Calculated properties

Task: estimate the ωB97M-V/SMD//B3LYP-D4 result for the second activated complex in the rupture of the Si–N bond of SiF3–NHSiH3 (a cluster mimicking silicon nitride) by HF2⁻ in aqueous medium (4 further explicit waters, etchant at 1 mol/L, associative path; at this point: H transfer).
Answer: WBI(Si–N_leaving) 0.62, intrinsic atomic orbital (IAO) charge on the Si center 2.04 e and q_IAO(leaving N) -1.06 e

Task: estimate the ωB97M-V/SMD//B3LYP-D4 result for the third intermediate in the aqueous cleavage of the Si-N bond of Si(NH2)2(OH)-NH2 (a cluster model of silicon nitride) by H3PO4 with H3O⁺ (3 further explicit waters, etchant at 1 mol/L, its parts already together, associative path; at this point: adduct).
Answer: WBI(Si–N_leaving) 0.47, intrinsic atomic orbital (IAO) charge on the Si center 1.77 e and q_IAO(leaving N) -0.76 e

Task: estimate the ωB97M-V/SMD//B3LYP-D4 result for TS2 of H2O attack on the Si–N bond in aqueous solution, Si(NH2)3–NH2 Si3N4 model cluster (6 further explicit waters, in pure water, associative path; at this point: Si-N breaks).
Answer: WBI(Si–N_leaving) 0.16, intrinsic atomic orbital (IAO) charge on the Si center 1.77 e and q_IAO(leaving N) -0.84 e

Q: What does ωB97M-V/SMD//B3LYP-D4 give for the third transition state in the aqueous cleavage of the Si-N bond of Si(NH2)(OH)2-NH2 (a cluster model of silicon nitride) by F⁻ with NH4⁺ (3 further explicit waters, etchant at 1 mol/L, its parts already together, associative path; at this point: Si-N breaks)?
A: The WBI(Si–N_leaving) is 0.16, the intrinsic atomic orbital (IAO) charge on the Si center is 1.90 e and the q_IAO(leaving N) is -0.83 e.

Q: What does ωB97M-V/SMD//B3LYP-D4 give for the eighth intermediate in the aqueous cleavage of the Si-N bond of SiF2-NH in the ring SiF2NH(SiH2NH)3 (a cluster model of silicon nitride) by water (helped by H3PO4) (3 further explicit waters, etchant at 1 mol/L, associative path; at this point: adduct)?
A: The WBI(Si–N_leaving) is 0.53, the intrinsic atomic orbital (IAO) charge on the Si center is 1.89 e, the q_IAO(leaving N) is -0.97 e and the Wiberg bond index of the newly formed Si–O bond is 0.68.

Q: What does ωB97M-V/SMD//B3LYP-D4 give for the second transition state in the aqueous cleavage of the Si-N bond of Si(NH2)2-NH in the ring Si(NH2)2NH(SiH2NH)3 (a cluster model of silicon nitride) by F⁻ (3 further explicit waters, etchant at 1 mol/L, associative path; at this point: H transfer)?
A: The WBI(Si–N_leaving) is 0.69, the intrinsic atomic orbital (IAO) charge on the Si center is 1.73 e and the q_IAO(leaving N) is -1.17 e.

Task: estimate the ωB97M-V/SMD//B3LYP-D4 result for the first transition state in the aqueous acid hydrolysis of the Si-N bond of SiF3-N(CH3)2 (a cluster model of SiCN) with H3O⁺ (3 further explicit waters, etchant at 1 mol/L, associative path; at this point: Si-O forms and H transfer).
Answer: WBI(Si–N_leaving) 0.62, intrinsic atomic orbital (IAO) charge on the Si center 2.12 e, q_IAO(leaving N) -0.56 e and forming-bond Si–O Wiberg index 0.04

Task: estimate the ωB97M-V/SMD//B3LYP-D4 result for the SiF3-N(CH3)2 cluster model of SiCN at the fourth transition state of its aqueous Si-N bond cleavage by F⁻ (3 further explicit waters, etchant at 1 mol/L, associative path; at this point: Si-N breaks).
Answer: WBI(Si–N_leaving) 0.03, intrinsic atomic orbital (IAO) charge on the Si center 2.04 e and q_IAO(leaving N) -0.52 e

Q: What does ωB97M-V/SMD//B3LYP-D4 give for the first transition state in the aqueous cleavage of the Si-N bond of Si(SiH3)2(NH2)-NHSiH3 (a cluster model of silicon-rich nitride) by water (3 further explicit waters, in pure water, associative path; at this point: Si-O forms and H transfer)?
A: The WBI(Si–N_leaving) is 0.84, the intrinsic atomic orbital (IAO) charge on the Si center is 0.86 e, the q_IAO(leaving N) is -1.17 e and the forming-bond Si–O Wiberg index is 0.07.

Task: estimate the ωB97M-V/SMD//B3LYP-D4 result for the first intermediate in the aqueous cleavage of the Si-N bond of SiF2-NH in the ring SiF2NH(SiH2NH)3 (a cluster model of silicon nitride) by acid hydrolysis with H3O⁺ (3 further explicit waters, etchant at 1 mol/L, associative path; at this point: adduct).
Answer: WBI(Si–N_leaving) 0.53, intrinsic atomic orbital (IAO) charge on the Si center 1.92 e, q_IAO(leaving N) -0.95 e and Wiberg bond index of the newly formed Si–O bond 0.60

Q: What does ωB97M-V/SMD//B3LYP-D4 give for the third transition state in the aqueous cleavage of the Si-N bond of SiF3-NHSiH3 (a cluster model of silicon nitride) by F⁻ (6 further explicit waters, etchant at 1 mol/L, associative path; at this point: H transfer)?
A: The WBI(Si–N_leaving) is 0.52, the intrinsic atomic orbital (IAO) charge on the Si center is 1.95 e and the q_IAO(leaving N) is -1.05 e.

Task: estimate the ωB97M-V/SMD//B3LYP-D4 result for the sixth transition state in the aqueous cleavage of the Si-N bond of SiF3-N(SiH3)2 (a cluster model of silicon nitride) by H3PO4 (2 further explicit waters, etchant at 1 mol/L, associative path; at this point: Si-N breaks and H transfer).
Answer: WBI(Si–N_leaving) 0.07, intrinsic atomic orbital (IAO) charge on the Si center 1.99 e and q_IAO(leaving N) -1.16 e

Q: What does ωB97M-V/SMD//B3LYP-D4 give for the first transition state in the aqueous cleavage of the Si-N bond of SiCl(OH)2-NHSiH3 (a cluster model of nitride with leftover Cl) by HO2⁻ (keeping its O-O bond) (3 further explicit waters, etchant at 1 mol/L, associative path; at this point: Si-O forms)?
A: The WBI(Si–N_leaving) is 0.77, the intrinsic atomic orbital (IAO) charge on the Si center is 1.71 e, the q_IAO(leaving N) is -1.20 e and the forming-bond Si–O Wiberg index is 0.13.

Q: What does ωB97M-V/SMD//B3LYP-D4 give for the third transition state (TS3) in the aqueous hydrolysis of the Si-N bond of the SiF3-N(SiH3)2 cluster model of silicon nitride (4 further explicit waters, in pure water, associative path; at this point: H transfer)?
A: The WBI(Si–N_leaving) is 0.58, the intrinsic atomic orbital (IAO) charge on the Si center is 1.96 e and the q_IAO(leaving N) is -1.22 e.

Task: estimate the ωB97M-V/SMD//B3LYP-D4 result for TS2 for cleavage of the Si–N bond of Si(OH)3–NH2 (silicon nitride cluster model) by aqueous NH3 (3 further explicit waters, etchant at 1 mol/L, associative path; at this point: Si-N breaks).
Answer: WBI(Si–N_leaving) 0.15, intrinsic atomic orbital (IAO) charge on the Si center 1.84 e and q_IAO(leaving N) -0.82 e

Task: estimate the ωB97M-V/SMD//B3LYP-D4 result for INT3 of NH3-assisted hydrolysis of the Si-N bond in the Si₃N₄ cluster model Si(NH2)F2-NHSiH3 in aqueous solution (3 further explicit waters, etchant at 1 mol/L, associative path; at this point: adduct).
Answer: WBI(Si–N_leaving) 0.60, intrinsic atomic orbital (IAO) charge on the Si center 1.86 e and q_IAO(leaving N) -1.17 e

Q: What does ωB97M-V/SMD//B3LYP-D4 give for the fourth transition state in the aqueous cleavage of the Si-N bond of SiF3-NHCH3 (a cluster model of SiCN) by H3PO4 (3 further explicit waters, etchant at 1 mol/L, associative path; at this point: H transfer)?
A: The WBI(Si–N_leaving) is 0.44, the intrinsic atomic orbital (IAO) charge on the Si center is 1.93 e and the q_IAO(leaving N) is -0.61 e.

Task: estimate the ωB97M-V/SMD//B3LYP-D4 result for the fourth transition state in the aqueous cleavage of the Si-N bond of Si(OSi(OH)3)(OH)2-NHSiH3 (a cluster model of nitride with silica on it) by F⁻ with NH4⁺ (3 further explicit waters, etchant at 1 mol/L, its parts already together, associative path; at this point: Si-N breaks).
Answer: WBI(Si–N_leaving) 0.23, intrinsic atomic orbital (IAO) charge on the Si center 1.88 e and q_IAO(leaving N) -0.96 e